Computed values

Formula  Space group  Theory  net magnetic moment μ [μB/atom]
BaGdS2  R-3m  DFT-LDA  1.7